formula, space group, case, functional, remark, directionally averaged hole effective mass (harmonic mean) [m_e]
C2H6Mg, P2_1/c, -, r2SCAN+D3(BJ), -, 2.161
AgAlGeO4, I-4, "I-4 ordering, 33% unlike pairs", r2SCAN, doubtful, 4.630